DFT results

With r²SCAN molecular dynamics, we obtain for the recoil ejection of O from the surface of fluorinated rutile SnO2(110), with 4.7 terminal F and 4.7 bridging F per nm² (T = 0 K, cell area A = 1.29 nm², outward recoil ⊥ surface, O bound to 3 substrate Sn atoms, height −2.02 Å relative to the topmost atom) (remark: not checked against measurements; from the kinematics of one elastic head-on hit from behind, so not a sputtering threshold) a He ion energy at which the maximum energy transfer equals the threshold recoil energy of 13.7 eV, a Ne ion energy at which the maximum energy transfer equals the threshold recoil energy of 8.90 eV, an Ar ion energy at which the maximum energy transfer equals the threshold recoil energy of 10.8 eV, a Kr ion energy at which the maximum energy transfer equals the threshold recoil energy of 16.3 eV, a Xe ion energy at which the maximum energy transfer equals the threshold recoil energy of 22.7 eV and an electron energy Ee required to produce the threshold recoil in a head-on elastic collision of 60.5 keV.